Calculated properties

| Crystal | Space group | Case | Functional | Result | experiment |
|---|---|---|---|---|---|
| SnGe4Si(010) | Cm, #8 | H-terminated 8.2 Å slab | hybrid DFT (HSE06) | calculated E_g (direct) 1.714 eV; surface energy γ relative to the bulk crystal and gas-phase H2 0.256 J/m2 | - |
| Hg2ZnSTe2(100) | I-4m2, #119 | t_film = 4.3 Å | hybrid DFT (HSE06) | calculated E_g (direct) 1.738 eV | - |
| ZnMoN2(11-20) | P6_3/mmc, #194 | t_film = 4.3 Å | hybrid DFT (HSE06) | calculated E_g (direct) 0.957 eV | - |
| FrLi2As(010) | Pmmn, #59 | t_film = 17.6 Å | DFT (r2SCAN) | calculated E_g (direct) 0.833 eV | - |
| Ag2PdSnF8(110) | P-1, #2 | t_film = 3.7 Å | hybrid DFT (HSE06) | calculated E_g (direct) 3.296 eV | - |
| zinc tungstate | - | (001) film, ~8 Å slab cut parallel to {101} of the tetragonal parent structure, with S occupying the outermost O sites | DFT-PBEsol | calculated E_g (direct) 1.216 eV | - |
| BaCuO4 | P-1, #2 | - | LAK | calculated E_g (direct) 0.983 eV | - |
| silver tantalate(100) | P4/mbm, #127 | t_film = 8.3 Å | hybrid DFT (HSE06) | calculated E_g (direct) 3.575 eV | - |
| Mg2CuInS4(100) | I-42m, #121 | t_film = 11.2 Å | r²SCAN+D4 | calculated E_g (direct) 1.690 eV | - |
| Sc2InN3(001) | P4/nmm, #129 | t_film = 13.6 Å | hybrid DFT (HSE06) | calculated E_g (direct) 1.300 eV | - |
| chalcopyrite silver indium selenide(110) | I-42d, #122 | t_film = 8.6 Å | hybrid DFT (HSE06) | calculated E_g (direct) 1.986 eV | bulk AgInSe2 (I-42d): band gap = 1.18 eV |
| CaPdSeO6(11-20) | P312, #149 | t_film = 10.0 Å | hybrid DFT (HSE06) | calculated E_g (direct) 2.020 eV | - |
| MgGa2GeO6(100) | C2/c, #15 | t_film = 8.3 Å | GAM | calculated E_g (direct) 2.666 eV | - |
| ordered In0.5Sc0.5N(010) | Pmc2_1, #26 | t_film = 6.1 Å | DFT (r2SCAN) | calculated E_g (direct) 1.948 eV | - |
| CaAl2Se4 | I422 | (100) surface, 7.4 Å film | HISS | calculated E_g (direct) 4.267 eV | - |
| Ba2Ti3Se8(110) | C2/m, #12 | t_film = 6.6 Å | hybrid DFT (HSE06) | calculated E_g (direct) 1.455 eV | - |